Simulation summary

1. SnSi5 (C222): HSE06 hybrid DFT computed E_g 0.89 eV
2. Sn2TiTe6 (C2/m): vdW-DF2 computed E_g 0.00 eV
3. cubic YbPd2 (Fd-3m): DFT-LDA (remark: 4f levels left out) computed E_g 0.00 eV
4. LaTa3O9 (Pnma): HSE12 computed E_g 4.71 eV; vs experiment: LaTa3O9 (perovskite): band gap 3.87 eV